Calculated properties

| compound | system | functional | remark | stable defect charge at E_F − E_V = 0, with E_V that of Si [e] | equilibrium charge state at E_F = E_C in Si [e] |
|---|---|---|---|---|---|
| a Si dangling bond (backed by two Si and one O) near the interface of HfO2/nitrided SiO2 on Si(001) | 0.4 Å into the Si from interface 4, the lower (001) face of Si against SiO2 | TASK | one site in one model; shallow levels aren't counted | 0.00 | -1 |
| missing N atom near the interface of a Si3N4 film on Si(001) | 0.3 Å from interface 1 in a-Si3N4, coordinated by 3 Si | TASK | one site in one model; shallow levels aren't counted; the carrier is trapped on other atoms nearby; the defect moves or rebonds away from this site | 0.00 | -1 |
| SiO2/Si(001) interface (model 4) | Si dangling bond (backed by three Si, a model of the Pb1 centre) near the interface, in the silicon, 0.8 Å away from interface 2 | TASK | one site in one model; shallow levels aren't counted | 0.00 | -1 |
| Si dangling bond back-bonded to three Si atoms near the Al2O3/Si(001) interface | 0.9 Å inside the Si from interface 1, where its top (001) surface meets Al2O3 | DFT (r2SCAN) | one site in one model; shallow levels aren't counted | 0.00 | -1 |
| missing N atom near the interface of a Si2N2O film on Si(001) | 3.2 Å from interface 2 in a-Si2N2O, coordinated by 3 Si | HISS | one site in one model; shallow levels aren't counted | 1 | -1 |
| near-interface O interstitial in Si4O5N2/Si(001) | 5.0 Å into the amorphous Si4O5N2 from interface 2, bonded to 1 N + 1 Si at charge 0, bonded to 2 Si at charge -2 | hybrid DFT (HSE06) | one site in one model; shallow levels aren't counted; its depth differs with its charge | 0.00 | -2 |
| silicon dangling bond with two Si neighbors and one O neighbor, near the interface of an Al2O3/SiO2 bilayer on Si(001) | 0.6 Å inside the Si from interface 1, where its top (001) surface meets SiO2 | TASK | one site in one model; shallow levels aren't counted | 0.00 | -1 |
| near-interface O vacancy with incorporated N in the HfO2/Si(001) stack | 0.3 Å into the amorphous HfO2 from interface 1, the upper (001) face of Si against HfO2 | HISS | one site in one model; shallow levels aren't counted; includes a wider rearrangement of the stack | 1 | -1 |